Computed values

When a Rh interstitial defect (Rh_i) in beta-silicon nitride (P63/m) (charge -2, spin 1/2, about C3h symmetry, nucleus: Si with 4 N at 1.77 to 1.85 Å and 1 Rh at 2.47 Å, 2.47 Å from the atom with the most spin, mean of 3 alike) is calculated with HSE06 (remark: this charge is never the stable one; the isotropic part lacks core polarization), the isotropic hyperfine interaction with the ²⁹Si nucleus is -36.2 MHz and the ²⁹Si anisotropic HFCC A_aniso (A∥ = A_iso + 2A_aniso) is -7.02 MHz.
When IrCl(CO)3(a) → Ir(CO)3(a) + Cl(a) on the Ir(111) surface with a preadsorbed zinc density of 15.5 atoms/nm² (slab cell with a surface area of 1.03 nm²) is calculated with RPBE//rev-vdW-DF2 (remark: DFT didn't follow the whole path), the Ea,app (from the gas-phase reactant) is 0.10 eV.
When Sb on Ga's site in zinc-blende GaSb (F-43m) (net spin 1 μB at charge +1 and 0 μB at charge 0) is calculated with HISS (remark: such values missed their lab check), the reorganization energy in charge state +1, from the optimized geometry of charge state 0 is 0.07 eV, the dimensionless Huang–Rhys coupling constant S for the defect relaxing in charge state +1 from its charge 0 geometry is 6.0, the effective phonon energy ħΩ in charge state +1, along the +1/0 configuration coordinate is 11 meV, the reorganization energy in charge state 0, from the optimized geometry of charge state +1 is 0.07 eV, the dimensionless Huang–Rhys coupling constant S for the defect relaxing in charge state 0 from its charge +1 geometry is 5.7 and the effective phonon energy ħΩ in charge state 0, along the +1/0 configuration coordinate is 11 meV.
When gaseous TeH(OtBu)⁺ (doublet, cation of: (tert-butoxo)hydridotellurium) is calculated with ωB97X-D3(BJ) (remark: the ion is at best metastable), the centre-to-ligand Te–H distance is 1.660 Å, the Te–O separation is 1.870 Å and the H–Te–O valence angle is 90 °.
We ran ωB97M-V/C-PCM//B3LYP-D4 on the aqueous cleavage of the Si-O bond of Si(OSiH3)(CH3)2-OSiH3 (a cluster model of a low-k organosilicate) by F⁻ (3 further explicit waters, etchant at 1 mol/L, associative path) (remark: this method missed its lab check) and found that its ΔG of the reactant complex vs. separated reactants (25 °C) is 46.2 kJ/mol, its G_rel of the intermediate (adduct, 25 °C, separated reactants as reference) is 61.8 kJ/mol, its G_rel(TS2) at 25 °C (Si–O bond rupture, isolated reactants = 0) is 81.2 kJ/mol and its Gibbs free energy of the product complex relative to the separated reactants at 25 °C is 64.6 kJ/mol.
When Ga-substituted SrZrO3 perovskite (2 Ga replacing Zr, 1 O vacancy, 8-f.u. cell) (energetically lowest arrangement found, zero-stress geometry, Amm2, pseudocubic a ≤ b ≤ c, monodomain at 0 K, strain-clamped) is calculated with PBEsol (remark: the same calculation in r2SCAN+rVV10 missed its lab check; the cell is polar, so this may be a frozen ferroelectric's response; its symmetry isn't settled), the average static dielectric constant is 37.1, the εs along a is 37.1, the total (electronic + ionic) dielectric constant along b is 37.1 and the static relative permittivity along the c axis is 37.2.
We ran DD-PBE0 on HSE06 geometries on a pair made of an O vacancy and Y-site Al (V_O–Al_Y) in cubic yttrium(III) oxide (charge -1, spin 1/2, on the Y site with 6 O at a mean 2.28 Å, about C1 symmetry, nucleus: Y with 5 O at 2.15 to 2.37 Å, 3.62 Å from the atom with the most spin) and found that its Voronoi atomic spin population ρ is 0.089 electrons.
When Si-site Rh (Rh_Si) in 4H-silicon carbide (4H polytype, charge -2, spin 3/2, on the hexagonal site of Si, about C3v symmetry, nucleus: Si with 4 C at 1.83 to 1.90 Å, 3.08 Å from the atom with the most spin, mean of 3 alike) is calculated with DD-PBE0 on HSE06 geometries, the Voronoi atomic spin population ρ is 0.038 electrons.
We ran DD-r2SCAN on a pair made of Si-site Al and Si-site Al (Al_Si–Al_Si) in sinoite (disilicon dinitride oxide) (minimum-energy configuration at every charge state) (remark: the supercell may bias an open shell's anisotropy; not checked against measurements) and found that its dΔE_f/dε for (001) in-plane biaxial strain (positive in tension), q = -1, εF = 0 at the VBM is -222 meV/% and its dE_f/dε (uniaxial stress ∥ [100], tensile ε > 0, q = -1, EF = E_VBM) is -122 meV/%.
We ran ωB97X-D3(BJ) on gaseous Ni(Me-amd)2⁻ (doublet, anion of: bis(N,N'-dimethylacetamidinato)nickel) and found that its Hirshfeld atomic charge of Ni is 0.06 e, its Hirshfeld charge on each N,N'-dimethylacetamidinato ligand is -0.53 e, its Hirshfeld ρs(Ni) is 0.93 and its Hirshfeld spin population on each N,N'-dimethylacetamidinato ligand is 0.04.
We ran HSE06 on r2SCAN geometries on an Ru atom inserted into amorphous Y2O3 (total charge -1, EF halfway between the band edges, sample mean over cells with the metal at each cell's lowest-energy site) (remark: not checked against measurements; a learned potential made the glass; charge or spin leaves the guest in some cells; an electronic state is unsure; the glass settled further in some cells) and found that its incorporation energy relative to an isolated Ru atom is -0.49 eV.
We ran r2SCAN + Kubo-Greenwood on PBEsol geometries on amorphous Ni48Al12C40 (melt-quenched, atoms at rest) (remark: this method missed its lab check on glasses; some light atoms bonded to each other; not fully relaxed; a learned potential made the glass) and found that its residual resistivity ρ0 is 237 μΩ cm.
We ran RPBE-D3//r2SCAN+rVV10 on MoF6 adsorbed on hydroxylated bixbyite In2O3(111), with 3.4 bridging OH per nm² (coverage 0.56 per nm², reacted: split into MoOF5 (with O from the surface, on In) and F (on In), 1 Mo-F bond opened) (remark: not checked against measurements; other products may be lower) and found that its adsorption energy with surface reaction, referenced to the gas-phase molecule (exothermic negative) is -2.57 eV.
We ran r2SCAN+rVV10 on the band of the Si-O stretch of OH bonded to Si (mixed with the bend of OH bonded to Si; motion of the slab's own bonds; the lower in wavenumber of 2 such; 2 modes per cell) at the reacting site before the step O-MoOCl3* + NH3 → O-MoOCl2(NH2)* + HCl (earlier: MoOCl4 binds at O-H and loses Cl as HCl) on α-cristobalite SiO2(101) with a single-silanol density of 4.9 nm⁻² (1.6 nm² per periodic cell) and found that its mean bond length ⟨r⟩ of the stretching bonds is 1.632 Å and its longitudinal interatomic force constant (Cartesian IFC) of the bond is 25.7 eV/Å².
We ran HSE06 on Ru on Zr's site in monoclinic ZrO2 (P21/c) (charge 0, spin 1, about C1 symmetry, nucleus: O with 3 Zr at 2.07 to 2.15 Å, 2.8 Å from the atom with the most spin) and found that its ¹⁷O principal hyperfine coupling constant (smallest in magnitude) is -3.37 MHz, its principal component of A(¹⁷O) with the second-largest magnitude is -3.44 MHz, its principal component of A(¹⁷O) with the largest absolute value is -9.93 MHz and its A_iso^core(¹⁷O) is 1.44 MHz.
We ran harmonic transition-state theory on rev-vdW-DF2 on Al(CH3CH(CH2)CH3)3* + CuCl* → Al(CH3CH(CH2)CH3)3Cl* + Cu* over the η2-CuAl(001) surface terminated by Al and Cu (cell axes b < c < a) (remark: this method missed its lab check on barriers; only an estimate, as no saddle converged) and found that its log10 of the reverse rate constant in s⁻¹ at 300 °C, per site at unit coverages is 0.8.